{"compound": "hexagonal TiMo₃N₄", "space_group": "P6̄m2", "system": "Sb_{Mo} center (site 2 of 2), 1 of 12 replaced", "method": "GGA-PBE", "remark": "doubtful: it includes the strain energy of another functional's geometry", "energy of substitution [eV]": 4.62}
{"compound": "NaPd3O4", "space_group": "Pm-3n", "system": "Cd substituting for Na, 1 in 4", "method": "GGA-PBE", "energy of substitution [eV]": 0.91}
{"compound": "Sc2InGaO6", "space_group": "R3", "system": "Sn substituting for Ga, 1 in 4", "method": "SCAN", "remark": "doubtful: it includes the strain energy of another functional's geometry", "energy of substitution [eV]": 2.45}
{"compound": "rhombohedral Mg₄ZnO₅", "space_group": "R3̄m", "system": "Sb_{Mg} center (site 2 of 2), 1 of 16 replaced", "method": "GGA-PBEsol", "energy of substitution [eV]": 7.82}
{"compound": "Sc3In2N5", "space_group": "R-3m", "system": "Al substituting for In, 1 in 6", "method": "GGA-PBE", "remark": "doubtful: it includes the strain energy of another functional's geometry", "energy of substitution [eV]": -2.43}
{"compound": "fcc Ni", "system": "Zn_{Ni} center, 1 of 27 replaced", "method": "MACE-MPA-0 (machine-learned potential)", "energy of substitution [eV]": -0.40}
{"compound": "trigonal PtNi₂CuAl₆", "space_group": "P3m1", "system": "Si_{Al} center (next to 6 Ni), 1 of 18 replaced", "method": "r2SCAN meta-GGA", "energy of substitution [eV]": 0.51}
{"compound": "rhombohedral Y₂Ni₂SiTe", "space_group": "R3m", "system": "La_{Y} center (site 1 of 2), 1 of 8 replaced", "method": "MACE-MPA-0 (machine-learned potential)", "energy of substitution [eV]": 0.11}
{"compound": "monoclinic PtPdSi₂", "space_group": "P2₁/m", "system": "Cd_{Pd} center, (010) biaxial strain ε∥ = -3% (ordered-cell indexing), 1 of 8 sublattice sites", "method": "GGA-PBEsol", "energy of substitution [eV]": 2.99}
{"compound": "rhombohedral GaSc₃O₆", "space_group": "R3̄", "system": "Cd_{Sc} center (site 1 of 2), 1 of 12 replaced", "method": "PET-OMat-S (machine-learned potential)", "energy of substitution [eV]": 7.28}
{"compound": "3R-WS2", "space_group": "R3m", "system": "In substituting for W, 1 in 16", "method": "PET-OMat-S+D3(BJ) (machine-learned potential)", "energy of substitution [eV]": 4.24}
{"compound": "trigonal TiMoS₃Se", "space_group": "P3m1", "system": "As_{S} center (site 3 of 3), 1 of 12 replaced", "method": "DFT-LDA", "energy of substitution [eV]": 2.30}
{"compound": "trigonal Ga₄N₃P", "space_group": "P3m1", "system": "Si_{P} center, 1 of 4 replaced", "method": "SevenNet-0 (machine-learned potential)", "energy of substitution [eV]": 1.09}
{"compound": "Ba2TiSnO6", "space_group": "Fm-3m", "system": "Ga substituting for Sn, 1 in 4", "method": "GGA-PBEsol", "energy of substitution [eV]": 1.44}
{"compound": "theta-CuGa₂", "system": "Fe_{Cu} center, 1 of 8 replaced", "method": "vdW-DF-C09", "remark": "doubtful: it includes the strain energy of another functional's geometry", "energy of substitution [eV]": -0.11}
{"compound": "rhombohedral GaAlPSb", "space_group": "R3m", "system": "Ge_{P} center, 1 of 7 replaced", "method": "SevenNet-l3i5+D3(BJ) (machine-learned potential)", "energy of substitution [eV]": 1.02}
{"compound": "In2GaAlO6", "space_group": "R3", "system": "Sn substituting for Al, 1 in 4", "method": "PET-OMat-S (machine-learned potential)", "energy of substitution [eV]": 3.97}
{"compound": "hexagonal LaNi₄Al", "space_group": "P6̄m2", "system": "Sn_{Al} center, 1 of 6 replaced", "method": "GGA-PBEsol", "energy of substitution [eV]": 0.59}
{"compound": "NiAs-type ScTe", "space_group": "P63/mmc", "system": "Y substituting for Sc, under +1% of biaxial strain in the (0001) plane, 1 in 18", "method": "GGA-PBE", "remark": "doubtful: it includes the strain energy of another functional's geometry", "energy of substitution [eV]": -0.20}
{"compound": "hexagonal TiMoS₂Te₂", "space_group": "P6̄m2", "system": "N_{S} center, 1 of 8 replaced", "method": "SevenNet-0 (machine-learned potential)", "remark": "doubtful: it includes the strain energy of another functional's geometry", "energy of substitution [eV]": 2.68}
{"compound": "tetragonal GeSi₃", "space_group": "P4̄m2", "system": "As_{Ge} center, 1 of 8 replaced", "method": "GGA-PBEsol", "energy of substitution [eV]": 0.39}
{"compound": "tetragonal Co₂ZrSi₂", "space_group": "I4/mmm", "system": "Nb_{Zr} center, 1 of 5 replaced", "method": "BLYP", "remark": "doubtful: it includes the strain energy of another functional's geometry", "energy of substitution [eV]": 1.42}
{"compound": "cubic CdO", "space_group": "F4̄3m", "system": "In_{Cd} center, 1 of 16 replaced", "method": "r2SCAN meta-GGA", "remark": "doubtful: it includes the strain energy of another functional's geometry", "energy of substitution [eV]": -1.49}
{"compound": "Ta6CN2", "space_group": "P-31m", "system": "S substituting for N, 1 in 6", "method": "SevenNet-l3i5 (machine-learned potential)", "energy of substitution [eV]": 1.72}
{"compound": "CaPdBr6", "space_group": "R-3", "system": "Pt substituting for Pd, 1 in 4", "method": "GGA-PBEsol", "remark": "doubtful: it includes the strain energy of another functional's geometry", "energy of substitution [eV]": -0.31}
{"compound": "monoclinic In₄AlSb₅", "space_group": "Cm", "system": "Ge_{In} center (site 1 of 4), 1 of 12 replaced", "method": "DFT-LDA", "remark": "doubtful: it includes the strain energy of another functional's geometry", "energy of substitution [eV]": 0.81}
{"compound": "GaAlP2", "space_group": "P3m1", "system": "C substituting for P (next to 3 Al and 1 Ga), 1 in 18", "method": "GGA-PBEsol", "energy of substitution [eV]": 2.28}
{"compound": "hexagonal MoSeTe", "space_group": "P6̄m2", "system": "Bi_{Te} center, 1 of 8 replaced", "method": "r2SCAN+D3(BJ)", "energy of substitution [eV]": 1.39}
{"compound": "orthorhombic ZrTiH₂", "space_group": "Pmmm", "system": "Hf_{Ti} center, 1 of 8 replaced", "method": "PET-OMat-S (machine-learned potential)", "energy of substitution [eV]": -0.08}
{"compound": "rock-salt LaTe", "system": "Sc_{La} center, 1 of 16 replaced", "method": "GGA-PBEsol", "remark": "doubtful: it includes the strain energy of another functional's geometry", "energy of substitution [eV]": 1.28}
{"compound": "TiSi2", "space_group": "C2/c", "system": "In substituting for Si (12-fold site), 1 in 20", "method": "MACE-MPA-0 (machine-learned potential)", "energy of substitution [eV]": 1.57}
{"compound": "trigonal Ga₃NPAs", "space_group": "P3m1", "system": "Ge_{P} center, 1 of 4 replaced", "method": "PET-MAD-S 1.6 (machine-learned potential)", "energy of substitution [eV]": 1.93}